TlTi$_{2}$Cl$_{8}$ [P$\bar{1}$] | r2SCAN+U+rVV10 | theoretical insulating-spin bandgap 4.14 eV